SevenNet-l3i5 (machine-learned potential) run on TmCd₃ [Pm3̄m] finished: bulk modulus = 58 GPa